First-principles data

| Crystal | Symmetry | Case | Method | Lowest zone-center optical phonon frequency (negative if imaginary) [cm⁻¹] | Relative permittivity ε_r (electronic contribution, averaged over directions) | measured |
|---|---|---|---|---|---|---|
| cubic SrTiO3 | Pm-3m | +2% biaxial strain in the (001) plane, other dimensions held | LDA | -153.8 | 6.436 | unstrained SrTiO3 (Pm-3m): electronic permittivity = 6.2 (from n squared) |